DFT results

HSE06+D3(BJ) predicts that C8H6Se2 (space group No. 14) has a theoretical band gap of 3.17 eV.